{"compound": "Pt5Zn", "space_group": "P4/mmm", "system": "(110) surface, 9.7 Å film", "method": "PET-OMat-S (machine-learned potential)", "surface energy per unit area [J/m2]": 1.75}